Computed values

Within one-shot HSE06 on r2SCAN+rVV10 orbitals and geometries, an unsupported (010) nanosheet comprising 6 cationic layers of m-HfO2 (P21/c) (1 HCl adsorbed on each surface per 26 Å² cell) (remark: not checked against measurements) is found to have a surface energy per unit area (mean of both faces, relative to the crystal and free HCl at 0 K) of 0.8 J m⁻², an E_rel w.r.t. monoclinic P21/c bulk and HCl(g) at 0 K of 222.7 meV per cation and a ΔE per adsorbed HCl with respect to the clean film (negative when adsorption is favored) of -1.020 eV.

Within HSE06 on r2SCAN+rVV10 geometries, an unsupported (100) nanosheet comprising 8 cationic layers of t-ZrO2 (P42/nmc) (reference cell for hkl: 3.6 × 3.6 × 5.2 Å, O → NH substitutions per face: 1 per 37 Å²) (remark: not checked against measurements; it may have no barrier to the lower form; only metastable) is found to have a surface energy per unit area (mean of both faces, relative to the crystal and free NH3 and H2O at 0 K) of 1.9 J m⁻² and a formation energy relative to bulk monoclinic P21/c and gas-phase NH3 and H2O at 0 K of 641.0 meV per cation.

Within PBEsol on r2SCAN+rVV10 geometries, a freestanding (100)-oriented antipolar Pbca Hf0.5Zr0.5O2 thin film with a thickness of 6 cation layers ((hkl) in the 10.0 × 5.2 × 5.1 Å cell setting, Hf/Zr ordered in alternate planes, in-plane εxx = εyy = +1.5%, no adsorbates) (remark: not checked against measurements) is found to have a surface energy per unit area (mean of both faces, relative to the equally strained crystal) of 1.7 J m⁻², a total energy minus that of the strain-free bulk P21/c structure of 555.6 meV per cation, an energy of the corresponding bulk at the same strain with respect to unstrained monoclinic (P21/c) bulk of 62.7 meV per cation and an absolute vacuum-level difference between the two surfaces of 0.00 eV.